FeZr3 (C2/m, No. 12) by r2SCAN => single-crystal elastic constant C11 152 GPa, single-crystal elastic constant C12 60.6 GPa, single-crystal elastic constant C13 81.2 GPa, single-crystal elastic constant C22 157 GPa, single-crystal elastic constant C23 76.0 GPa, single-crystal elastic constant C33 149 GPa
CuHf4Pt (Cmmm, No. 65) by r2SCAN => single-crystal elastic constant C11 215 GPa, single-crystal elastic constant C12 125 GPa, single-crystal elastic constant C13 103 GPa, single-crystal elastic constant C22 176 GPa, single-crystal elastic constant C23 124 GPa, single-crystal elastic constant C33 213 GPa
BiPtO3 (P21/m) by r2SCAN => single-crystal elastic constant C44 63.5 GPa, single-crystal elastic constant C55 50.4 GPa, single-crystal elastic constant C66 47.0 GPa, single-crystal elastic constant C15 6.9 GPa, single-crystal elastic constant C25 -0.4 GPa, single-crystal elastic constant C35 29.3 GPa
strontium orthotellurate (R-3, No. 148) by r2SCAN => single-crystal elastic constant C15 6.0 GPa